Compound & Symmetry & System & Theory & Remark & Result \\
\hline
monoclinic ZrO$_{2}$ & - & Cl–Y complex (ClO–YZr), charge +1, spin 1/2, on the O site with 3 Zr at a mean 2.09 Å, about C1 symmetry, nucleus: O with 3 Zr at 2.04 to 2.18 Å, 2.65 Å from the atom with the most spin & PBEsol on HSE06 geometries & this charge is never the stable one & a$_{iso}$(¹⁷O) -5.81 MHz; electron–nuclear dipolar coupling constant T for ¹⁷O (A∥ = A$_{iso}$ + 2T) -12.4 MHz; e²qQ/h for ¹⁷O -1.22 MHz; spin density integrated over the atom's Voronoi cell 0.079 electrons \\
monoclinic HfO$_{2}$ & P2$_{1}$/c & Lu–Zr complex (LuHf–ZrHf), charge +1, spin 1, about C1 symmetry, nucleus: O with 2 Hf at 2.11 to 2.27 Å and 1 Lu at 2.25 Å, with the most spin & r2SCAN on HSE06 geometries & in a test radical the isotropic part was over 25% off the all-electron value & a$_{iso}$(¹⁷O) -39.6 MHz; electron–nuclear dipolar coupling constant T for ¹⁷O (A∥ = A$_{iso}$ + 2T) -47.6 MHz \\
α-Al2O3 & R-3c & Cl on O's site next to Ge on Al's site, charge -1, spin 1/2, about C1 symmetry, nucleus: O with 3 Al at 1.78 to 1.88 Å, 2.87 Å from the atom with the most spin & DD-PBE0 on HSE06 geometries & - & a$_{iso}$(¹⁷O) -12.2 MHz; electron–nuclear dipolar coupling constant T for ¹⁷O (A∥ = A$_{iso}$ + 2T) -2.82 MHz; e²qQ/h for ¹⁷O 3.66 MHz; spin density integrated over the atom's Voronoi cell 0.030 electrons \\